Simulation summary

Task: estimate the r2SCAN+rVV10 result for a 3-atom Fe cluster on monolayer WS2 (lowest heaped or upright form).
Answer: minimum Fe-Fe interatomic distance in the cluster 2.26 Å, minimum distance to surface S atoms 2.14 Å, cluster net charge from Bader analysis 0.92 e, Hirshfeld net spin population N↑ − N↓ of the cluster 8.2 μ_B and adhesion energy relative to the free cluster frozen in its supported geometry (positive = bound) 2.35 eV

Task: estimate the DFT-r2SCAN result for near-interface Zn_Hf in an a-HfO2/a-InGaZn4O7 stack (1.0 Å into the amorphous HfO2 from interface 2, at a site bonded to 7 O, Fermi level at the VBM of amorphous InGaZn4O7, against hcp Zn and hcp Hf) (remark: one site in one model; includes a wider rearrangement of the stack; not checked against measurements).
Answer: E_f (q = +1) 9.07 eV

Q: What does r2SCAN+rVV10 give for lone lead atom on a free-standing one-layer GaS membrane with one missing S atom in the top face (where it lands from below) (remark: this method missed its lab check)?
A: The atom height above the monolayer mid-plane is -4.50 Å.

Q: What does RPBE at r2SCAN's lattice give for the scandium–carbon complex (ScHf–CO) in ordered Hf0.5Zr0.5O2 (space group No. 7) (polar orthorhombic phase, Hf and Zr in alternate (001) planes, charge +1, at a 3-fold site of O, C1 symmetry) (remark: the structure may be metastable in r2SCAN; the ground state's spin is unsure)?
A: The smallest bond length r(C–O) at the defect centre (96-site cell, one-point Brillouin-zone sampling) is 1.429 Å.